CaAl2S4 (calcium thioaluminate) in No. 66 / r²SCAN / K/G 1.69 / speed of longitudinal sound waves 5.76 km s⁻¹ / transverse wave speed c_T 3.31 km s⁻¹ / Debye velocity 3.68 km s⁻¹ / Debye characteristic temperature 391 K / minimum lattice thermal conductivity 0.88 W m⁻¹ K⁻¹
SrPd2In in No. 59 / r²SCAN (remark: metallic, and in good metals electrons carry most of the heat) / K/G 2.39 / speed of longitudinal sound waves 3.33 km s⁻¹ / transverse wave speed c_T 1.72 km s⁻¹ / Debye velocity 1.93 km s⁻¹ / Debye characteristic temperature 200 K / minimum lattice thermal conductivity 0.46 W m⁻¹ K⁻¹
YAu6In in No. 12 / r²SCAN (remark: metallic, and in good metals electrons carry most of the heat) / K/G 6.39 / speed of longitudinal sound waves 3.06 km s⁻¹ / transverse wave speed c_T 1.10 km s⁻¹ / Debye velocity 1.25 km s⁻¹ / Debye characteristic temperature 139 K / minimum lattice thermal conductivity 0.41 W m⁻¹ K⁻¹
SrFeCoSi2 in No. 119 / r²SCAN (remark: metallic, and in good metals electrons carry most of the heat) / K/G 1.07 / speed of longitudinal sound waves 5.41 km s⁻¹ / transverse wave speed c_T 3.49 km s⁻¹ / Debye velocity 3.83 km s⁻¹ / Debye characteristic temperature 443 K / minimum lattice thermal conductivity 1.0 W m⁻¹ K⁻¹